Calculated properties

r2SCAN meta-GGA run on CaY2CBi (P4/mmm) finished: nearest neighbours (Y–C) = 2.45 Å, nearest neighbours (Ca–C) = 2.51 Å, nearest neighbours (Ca–Bi) = 3.47 Å
r2SCAN meta-GGA run on LaSiAs3 (Pna2_1) finished: gap slope with pressure = -60.4 meV/GPa, calculated gap slope with log volume = 3.41 eV, calculated least direct gap slope with log volume = 0.65 eV, hydrostatic bulk modulus = 56.5 GPa
r2SCAN meta-GGA run on ScTi2Mo intermetallic (P4/mmm) finished: colour CIELAB (L*) = 78, colour CIELAB (a*) = -2, colour CIELAB (b*) = 1, colour CIELAB (C*) = 2
r2SCAN+rVV10 run on La6SnP2Te3 (C2/m) finished: band centre from the Fermi level (filled shells, Sn 5p) = -1.23 eV, electrons per atom (filled shells, P 3p) = 3.8, band centre from the Fermi level (filled shells, P 3p) = -2.58 eV, electrons per atom (filled shells, Te 5s) = 1.6, band centre from the Fermi level (filled shells, Te 5s) = -11.79 eV, electrons per atom (filled shells, Te 5p) = 4.4
r2SCAN meta-GGA run on Cs8Ga11 intermetallic (R-3c) finished: energy of formation = -0.22 eV/atom
r2SCAN meta-GGA run on FePt2 intermetallic (P-62m) finished: states at Fermi level with spin-orbit coupling = 0.59 per eV per atom, cohesive energy with spin-orbit coupling = 5.21 eV/atom
r2SCAN meta-GGA run on platinum silver boride Pt3AgB (C2/m) finished: interband ε2 (3 eV) = 9.0, interband ε2 (5 eV) = 7.1
r2SCAN+rVV10 shifted to the HSE06 gap run on NbSbF10 (P-1) finished: refractive index at 589 nm (at 30° from b) = 1.50, refractive index at 589 nm (at 15° from a) = 1.52, refractive index at 589 nm (at 29° from c) = 1.55